First-principles data

- MoZrBa2O6 in I4/mmm, u: 2.7, j: 0.32, bands: r2scan, kelvin: 600: r²SCAN+DMFT on the frontier bands at 600 K with U = 2.7 eV and J = 0.32 eV, paramagnetic long-time local moment mz (frontier-band DMFT, PM phase) 1.9 μB
- MoCaO3 in Pnma, bands: r2scan, kelvin: 600: r²SCAN+DMFT on the frontier bands at 600 K, paramagnetic long-time local moment mz (frontier-band DMFT, PM phase) 0.9 μB